A Ga atom (bonded to 4 O; 3.32 Å from the defect) at interstitial H (charge -1; as a hydroxyl; nearest metals Ga at 2.4 Å, Ga at 2.4 Å, Zn at 2.6 Å, Zn at 3.1 Å and Zn at 3.1 Å) in amorphous-phase InGaZnO₄ was studied in LAK on r²SCAN geometries (remark: such values missed their lab check; a learned potential made the glass; metals trap two of the electrons, and in HSE06 such forms are almost never as stable as charge +1; includes a lasting rearrangement of the glass), where its NQCC C_Q for Ga-71 equals 14.4 MHz.